monoclinic HfO$_2$, interstitial Co, charge 0, spin 1/2, about C1 symmetry, nucleus: Hf with 7 O at 2.06 to 2.28 Å and 1 Co at 2.71 Å, 2.71 Å from the atom with the most spin by DD-PBE0 on HSE06 geometries (remark: hardly checked against measurements for such a metal; the orbital term is left out, and may be large; the isotropic part lacks core polarization) => ¹⁷⁷Hf isotropic hyperfine parameter a$_{iso}$ -5.18 MHz, axial part (A∥ − A$_{iso}$)/2 of the ¹⁷⁷Hf hyperfine tensor -4.19 MHz